Calculated properties

Formula; Case; Theory; Result
gaseous Ge(OEt)3⁻; singlet, anion of: triethoxogermanium; ωB97X-D3(BJ); "distance from the Ge centre to the nearest ligand O atom 1.866 Å; longest center-to-ligand Ge–O distance 1.898 Å; O-Ge-O bond angle (min.) 93 deg; largest angle subtended at Ge by two O atoms 100 deg"
gaseous Ge(OMe)3⁻; singlet, anion of: trimethoxogermanium; ωB97X-D3(BJ); "distance from the Ge centre to the nearest ligand O atom 1.878 Å; longest center-to-ligand Ge–O distance 1.894 Å; O-Ge-O bond angle (min.) 93 deg; largest angle subtended at Ge by two O atoms 99 deg"
gaseous Ge(OH)2; name: dihydroxogermanium; ωB97X-D3(BJ); "distance from the Ge centre to the nearest ligand O atom 1.775 Å; longest center-to-ligand Ge–O distance 1.799 Å; bond angle ∠(O–Ge–O) 95 deg"